Computed values

Crystal	Symmetry	Case	Method	Remark	Result
Si3C2Ge	Imm2	-0.8% uniaxial strain along [100]	GGA-PBEsol	doubtful	E_strained − E_unstrained 0.544 meV per atom
PbCdSeTe	R3m	-2.4% biaxial strain in the (10-10) plane	PET-OMat-S (machine-learned potential)	-	E_strained − E_unstrained 7.435 meV per atom; mean in-plane stress σ∥ (positive = tensile) -1.546 GPa
LaAgOS	P3m1	+2.25% shear strain between [1-100] and [0001]	PBE+D3(BJ)	-	E_strained − E_unstrained 0.227 meV per atom; τ_shear 0.139 GPa
rhombohedral Cd2SSe	R3m	(0001) plane strained biaxially by +1.5%, remaining dimensions unchanged	Stillinger-Weber (force field)	-	E_strained − E_unstrained 5.087 meV per atom; mean in-plane stress σ∥ (positive = tensile) 2.017 GPa
trigonal Zn8S5Se3	P3m1	under biaxial strain of +1% in the (0001) plane	GGA-PBEsol	-	E_strained − E_unstrained 1.614 meV per atom; mean in-plane stress σ∥ (positive = tensile) 1.424 GPa
hexagonal WSeTe	P6_3mc	under biaxial strain of -2.25% in the (0001) plane	PBE+D3(BJ)	-	E_strained − E_unstrained 14.19 meV per atom; mean in-plane stress σ∥ (positive = tensile) -4.803 GPa
trigonal CdMgSSe	P3m1	under biaxial strain of -2.4% in the (10-10) plane	r²SCAN	-	E_strained − E_unstrained 6.992 meV per atom; mean in-plane stress σ∥ (positive = tensile) -1.822 GPa
monoclinic Ti3ZrO8	Cm	under biaxial strain of -1% in the (100) plane	MACE-MPA-0+D3(BJ) (machine-learned potential)	-	E_strained − E_unstrained 2.018 meV per atom; mean in-plane stress σ∥ (positive = tensile) -2.530 GPa